Calculated properties

MoO2Cl2 adsorbed on bare monoclinic ZrO2(-111), coverage 0.75 per nm², intact | r2SCAN+rVV10 (remark: not checked against measurements; at best metastable, as a reacted form is lower in r2SCAN+rVV10) | adsorption energy, defined as E(adsorbate/surface) − E(surface) − E(free adsorbate) -2.96 eV
ruthenium (0001) substrate carrying an adsorbed layer of atomic chlorine, lateral cell area: 1.02 nm² | r2SCAN+rVV10//rev-vdW-DF2 | mean energy of formation per adsorbate from Cl2(g) at 1.0 per nm² -2.89 eV | mean energy of formation per adsorbate from Cl2(g) at 2.9 per nm² -2.90 eV | mean energy of formation per adsorbate from Cl2(g) at 3.9 per nm² -2.91 eV | mean energy of formation per adsorbate from Cl2(g) at 5.9 per nm² -2.80 eV | mean energy of formation per adsorbate from Cl2(g) at 6.9 per nm² -2.71 eV | mean energy of formation per adsorbate from Cl2(g) at 7.9 per nm² -2.58 eV
gaseous SbH2Br, name: bromodihydridoantimony | ωB97M-V//ωB97X-D3(BJ) | Sb 5p weight in the excess-electron MO of the relaxed anion 70 % | Br 4p weight in the excess-electron MO of the relaxed anion 25 % | RMS orbital radius of the additional electron in the relaxed negative ion 2.4 Å
isolated neutral Mg–Co atom pair, lowest-energy electronic solution found, vs. two non-interacting atoms | scalar-relativistic MP2 (remark: not checked against measurements; less sure, as one determinant describes the pair poorly; far from CCSD(T), as second order isn't enough) | interaction energy ΔE_int at 1.5 Å 4.793 eV
a free-standing (001) film of 6 cation layers cut from tetragonal (P42/nmc) Hf0.5Zr0.5O2, indexed on a 3.6 × 3.6 × 5.2 Å cell, Hf and Zr in alternate planes, in-plane lattice relaxed, with areas as cut, bare | r2SCAN+rVV10 (remark: this method missed its lab check; the film left that phase as it relaxed, and what it became depends on the search) | interlayer relaxation between cation layers 1 and 2 relative to the bulk (numbered from the surface, averaged over both faces) -5.2 % | interlayer relaxation between cation layers 2 and 3 relative to the bulk (numbered from the surface, averaged over both faces) 5.8 % | interlayer relaxation between cation layers 3 and 4 relative to the bulk (numbered from the surface, averaged over both faces) -5.6 %
substitutional Si at the Ta site 4.0 Å below the Al-terminated Al3Ta(110) surface, Si displaced from the lattice site after relaxation | rev-vdW-DF2 | vertical offset of Si above the highest atoms of the clean substrate -2.64 Å | Δr(Si) relative to the lattice site 1.33 Å | r(Si–nearest Al) 2.53 Å | r(Si–nearest Ta) 2.96 Å | Bader net atomic charge Q(Si) -1.55 e | maximum host-atom displacement 0.94 Å
amorphous In-Ga-Zn oxide (In:Ga:Zn = 2:1:1), O atom (bonded to 2 In, 1 Ga and 1 Zn; 3.89 Å from the defect) at an O vacancy holding two H (charge +2; as one H on metal and a hydroxyl; the missing O was bonded to 1 In, 1 Ga and 2 Zn; nearest metals In at 1.8 Å, Zn at 2.0 Å, Zn at 2.2 Å, Ga at 2.4 Å and Zn at 3.6 Å) | LAK on r2SCAN geometries (remark: such values missed their lab check; a learned potential made the glass) | ¹⁷O quadrupolar coupling constant C_Q 0.60 MHz
F on O's site in amorphous Ga-Zn oxide (Ga:Zn = 1:5), at an O site originally bonded to Zn at 1.93 Å, Zn at 1.95 Å, Zn at 1.95 Å, Zn at 2.02 Å | HSE (remark: a learned potential made the glass; not checked against measurements; one site in one model) | ΔE for filling V_O with ½F2 (q = 0 → +1, EF = E_CBM, negative if favorable) -3.73 eV | ΔE for filling V_O with ½F2 (q = +2 → +1, EF = E_CBM, negative if favorable) -5.83 eV
aqueous conversion of [TiOF(H2O)4]⁺ (distorted octahedral, singlet) to [TiF(OH)2(H2O)3]⁺ (octahedral, singlet), reaction balanced with liquid water | LC-ωPBE-D3(BJ)/SMD//B3LYP-D4 with no outer waters (remark: not checked against measurements) | ΔG°(25 °C) -0.6 kJ mol⁻¹
C on N's site in a stack of monoclinic HfO2(010) between TiN(001) electrodes, interface 1, electrode-side interfacial plane, coordination 5 Ti, 9.4×10^13 cm^-2 | GGA-PBEsol (remark: one site in one model; not checked against measurements) | energy of formation with respect to graphite and isolated N2 molecules, with the Fermi level set by the electrode 2.22 eV
amorphous ternary oxide containing indium and zinc in a mole ratio of 1 to 2, In atom (neighbours O at 2.05, 2.07, 2.08 and 2.30 Å; nearest metal Zn at 2.86 Å; 2.09 Å from the defect) at an O vacancy (charge +1; the missing O was bonded to 2 In and 1 Zn; nearest metals Zn at 1.7 Å, In at 2.1 Å, In at 2.1 Å, Zn at 2.9 Å and Zn at 3.2 Å) | r²SCAN (remark: a learned potential made the glass; this form is never the stable one in HSE06) | s-projected atomic spin population (PAW sphere) 0.022 electrons | p-orbital spin population in the atom's PAW sphere 0.032 electrons | net spin of d character in the atom's projector augmented-wave sphere 0.011 electrons
non-crystalline In–Ga–Zn oxide with [In]:[Ga]:[Zn] = 2:1:2, O atom (bonded to 2 In and 2 Zn at 1.99 to 2.18 Å), undefected host, quenched structure no. 1 | LAK on r2SCAN geometries (remark: such values missed their lab check; a learned potential made the glass) | ¹⁷O quadrupolar coupling constant C_Q -1.99 MHz
(-203) twinning boundary in the β polymorph of Ga2O3 | r²SCAN (remark: not checked against measurements; may depend on the cell's size) | work of separation (W_sep) 1.74 J/m^2
the gas-phase insertion Si(CH3)4 + SiH2 → CH3SiH2Si(CH3)2CH3 | r2SCAN-D4//ωB97X-D3(BJ) (remark: the same calculation in ωB97M-V missed its lab check on activation energies) | enthalpy of activation at 298 K (singlet pathway, from separated reactants) 13.3 kJ mol⁻¹
GaN [P63mc], Ga-site Fe at the (0001) ESF, in the q = 0 charge state | HSE06 on r2SCAN geometries (remark: not checked against measurements) | E_seg at the site nearest the fault plane, negative for binding 0.004 eV | ΔE_seg (most favorable site near the fault, negative = segregation favored) 0.000 eV
gas-phase ion-pair formation e⁻ + GeCl2(NEtMe) → GeCl2⁻ + NEtMe⁺ (rearranged) + e⁻ | PBE0-D3(BJ)//ωB97X-D3(BJ) (remark: not checked against measurements) | thermodynamic energy threshold E_thr at 0 K 5.03 eV
MoSi2 [I4/mmm], substitutional manganese impurity at the molybdenum site (MnMo) | r2SCAN + defect scattering theory (remark: not checked against measurements; only the initial slope, as a whole at.% may add far less; it's magnetic in only some functionals) | average residual resistivity per at.% over crystal directions, dilute limit 18.3 μΩ cm per at.% | specific residual resistivity along the a axis (dilute limit) 21.4 μΩ cm per at.% | out-of-plane (c-axis) residual resistivity per at.%, dilute limit 12.0 μΩ cm per at.%
N on O's site in amorphous InGaZnO4 (cooled at 270 K/ps), charge +1, as N bonded to an O, with O bonded to Ga at 1.85 Å, In at 2.35 Å, In at 2.42 Å, and N bonded to Zn at 1.99 Å, In at 2.08 Å, In at 2.28 Å | r²SCAN (remark: a learned potential made the glass) | R_O-N 1.568 Å | highest harmonic wavenumber of the defect with the host atoms frozen 723 cm^-1 | Bader charge of that O -0.95 e | Bader charge of that N -0.84 e
atomic N adsorbed on Mo(321) precovered with 9.0 C per nm², 1.11 nm² cell | rev-vdW-DF2 (remark: the surface itself rearranges; the search may have missed a lower arrangement of the layer; may include a further rebuilding of the surface) | net QTAIM charge on the adsorbate -1.05 e | ΔWF on adsorption 0.29 eV | highest adsorbate normal-mode frequency (harmonic approximation) 691 cm^-1
amorphous Al2O3 film on a monolayer of WSe2, model's only O atom bonded to two H and one Al in the amorphous Al2O3 in a stack | PBEsol on HSE06+D3(BJ) geometries (remark: atoms' shifts narrowly missed their lab check; one small model of the interface) | O 1s binding energy shift without final-state screening, with zero at the mean line inside the amorphous Al2O3 film 1.64 eV
neutral complex [Ga(HO2)3(H2O)2] in water, trigonal bipyramidal, singlet, ligand bound by 3 O, protonated at O ×3; ligand, in any protonation state: peroxide | ωB97M-V/SMD//B3LYP-D4 with no outer waters | lowest Wiberg bond order from Ga to the ligand's O 0.58 | highest Wiberg bond order from Ga to the ligand's O 0.59 | lowest Ga–OH2 Wiberg bond index 0.35 | greatest Ga–Ow Wiberg index among the water ligands 0.36
CH2Cl2 → CHCl2 + H (gas phase) | r2SCAN-D4//ωB97X-D3(BJ) (remark: not checked against measurements) | BDE(0 K) 3.80 eV
gaseous Al(allyl)2, name: bis(allyl)aluminium | ωB97M-V//ωB97X-D3(BJ) | Al 3s weight in the excess-electron MO of the relaxed anion 36 % | Al 3p weight in the excess-electron MO of the relaxed anion 32 % | C 2p weight in the excess-electron MO of the relaxed anion 23 % | fraction of the relaxed anion's excess-electron orbital outside the occupied free-atom shells 4 % | RMS orbital radius of the additional electron in the relaxed negative ion 2.2 Å
gas-phase reaction CH3C(O)OH + SiH(OSiH3)3 → H2 + Si(OSiH3)3(OC(O)(CH3)), second reactant: a molecular model of a hydride; surface modeled: silica | transition-state theory with Eckart tunneling on ωB97M-V//ωB97X-D3(BJ) (remark: not checked against measurements) | log10(k∞/k_coll) at 100 °C -17.5 | log10(k∞/k_coll) at 200 °C -15.2 | log10(k∞/k_coll) at 300 °C -13.6 | log10(k∞/k_coll) at 400 °C -12.5
gaseous Cu(NEt2)⁻, doublet, anion of: (diethylamido)copper | ωB97X-D3(BJ) | ZPVE 3.706 eV
O_i near the a-HfO2/a-InGaZn4O7 interface, 2.8 Å into the amorphous InGaZn4O7 from interface 1, bonded to 1 In + 1 O + 1 Zn at charge +1, bonded to 1 Ga + 3 Zn at charge -2 | r²SCAN (remark: one site in one model; a metastable level in HSE06; the glass itself may hold the carrier; the defect moves or rebonds away from this site; its depth differs with its charge; the same calculation in HSE06 missed its lab check) | trap energy ET − EV for the 0/-1 transition, with respect to the a-InGaZn4O7 valence band 1.02 eV | trap energy ET − EV for the -1/-2 transition, with respect to the a-InGaZn4O7 valence band 0.82 eV
Si0.5Ge0.5(100)-(2×1), with one H on each dimer atom, etch step (*Si)Si(OH)3 + H2O(g) → *SiH + Si(OH)4(g) (H2O breaking the last Si-Si back bond; once the site has reacted with 2 H2O), at the Si that starts bonded to O at 1.63, O at 1.64, O at 1.65 and Si at 2.36 Å, whose 2.36 Å bond breaks, 1.22 nm² cell | HSE06-D3(BJ)//r2SCAN+rVV10 with a ωB97M-V cluster correction (remark: not checked against measurements; one random arrangement of the alloy) | reactant adsorption energy (negative if bound) -0.43 eV
reaction TiBr4* + SiCl3* → TiBr3* + SiBrCl3* on Si-terminated TiSi(210) (axes b < c < a) | r2SCAN+rVV10//rev-vdW-DF2 (remark: the same calculation in rev-vdW-DF2 missed its lab check; close to its periodic image, so may depend on the cell's size; a lower path, on which other bonds change too, may exist; the barrier may be too low, as DFT didn't follow the whole path) | activation energy relative to the separately adsorbed reactants 1.72 eV
clean TiN(100) surface, reaction SiMe2(tBu)(NMe2) → SiMe2(tBu)* + NMe2* (SiMe2(tBu)(NMe2) = (tert-butyl)(dimethylamino)dimethylsilane), 1.16 nm² slab cell, gas phase at 10 Pa | transition-state theory on r2SCAN+rVV10 (remark: this method missed its lab check on sticking probabilities) | Arrhenius activation energy at 250 °C, relative to the adsorbed state 1.58 eV | log10 of the forward prefactor in s⁻¹ at 250 °C, with the adsorbed state as the initial state 13.0 | lg(k/s⁻¹) for the reaction starting from the adsorbed state, 250 °C -2.2 | log10 kr (reverse reaction, kr in s⁻¹) at 250 °C 1.0 | log₁₀ of the forward reaction rate per surface site (s⁻¹) at 250 °C, back reaction ignored -8.0
amorphous Si3N4 with 4.3 NH2 and 4.3 NH per nm², reaction [C5HF6O2]* + MoO2Cl2 → Cl* + [C5HF6O2]MoO2Cl at a full inhibitor layer of hexafluoroacetylacetone (enol) (bound by Hhfac + NH2* → C5HO2F6* + NH3; 1.7 per nm²), 1.16 nm² cell, gas at 10 Pa | transition-state theory on HSE06-D3(BJ)//r2SCAN+rVV10 (remark: not checked against measurements; its edge-sharing tetrahedra may be unusually reactive; one patch of a glass that a learned potential made; the slab has a lower form; with estimated vibrations) | lg(k/s⁻¹) for the reaction starting from the adsorbed state, 400 °C -2.1
single interstitial Au atom in a-As2Se3, midgap Fermi level | HSE06 on r2SCAN geometries (remark: the same calculation in r2SCAN missed its lab check; a learned potential made the glass; no lower charge was tried; the guest binds to a flaw of the glass in some cells) | q of the most stable charge state -1 e
the reaction HCHO* → CH2* + O* on Si-terminated MnP-type RhSi(011) (axes b < a < c) | optB88-vdW//rev-vdW-DF2 (remark: not checked against measurements) | ΔrE for separately adsorbed species 0.27 eV